DFT results

Formula & Symmetry & Functional & Result \\
\hline
RbGaPH & P3m1, No. 156 & DFT-r2SCAN & d_NN(Ga–H) 1.63 Å; d_NN(Ga–P) 2.40 Å; d_NN(Rb–H) 2.66 Å \\
Rh₂IrAu intermetallic & P4/mmm, No. 123 & DFT-r2SCAN & d_NN(Rh–Ir) 2.66 Å; NN Au–Au separation 2.75 Å \\
LaYCo2Ge2C & Cm & DFT-r2SCAN & d_NN(Co–C) 1.77 Å; d_NN(Co–Ge) 2.37 Å; d_NN(Y–C) 2.59 Å; d_NN(La–C) 2.74 Å \\
CaAlIO6 & P-31c & DFT-r2SCAN & d_NN(I–O) 1.88 Å; d_NN(Al–O) 1.91 Å; d_NN(Ca–O) 2.38 Å \\
Mg₁₇InAl₁₁ intermetallic & Cm, No. 8 & DFT-r2SCAN & NN Al–Al separation 2.68 Å; d_NN(In–Al) 2.78 Å; d_NN(Mg–Al) 2.86 Å; NN Mg–Mg separation 3.00 Å \\
NaHgOsO4 & Cmcm & r2SCAN+rVV10 & d_NN(Os–O) 1.72 Å; d_NN(Na–O) 2.29 Å; d_NN(Hg–O) 3.24 Å \\
RbLiTeO₃·2H₂O & P1, No. 1 & DFT-r2SCAN & d_NN(H–O) 0.99 Å; d_NN(Te–O) 1.86 Å; d_NN(Li–O) 1.93 Å; d_NN(Rb–O) 2.90 Å \\
Ag7Zn & Fm-3m & DFT-r2SCAN & NN Ag–Ag separation 2.88 Å; d_NN(Ag–Zn) 2.88 Å \\